DFT results

transition-state theory on r²SCAN+rVV10 predicts that the reaction O-H* + MnCp2 → O-Mn(C5H5)* + CpH (first ligand exchange) on α-cristobalite SiO2(101) with 4.9 single Si-OH groups per nm² (1.63 nm² supercell) (remark: this method missed its lab check on barriers; a spin crossing wasn't calculated) has a log10[k(100 °C)/s⁻¹], starting from the adsorbed state of 7.2, a log10[k(200 °C)/s⁻¹], starting from the adsorbed state of 8.6, a log10[k(300 °C)/s⁻¹], starting from the adsorbed state of 9.5 and a log10[k(400 °C)/s⁻¹], starting from the adsorbed state of 10.1.